Simulation summary

Formula, Space group, Theory, Shear modulus [GPa], Young's modulus [GPa]
tetragonal TaNb4Fe4Si4, I4/m, r2SCAN meta-GGA, 101, 258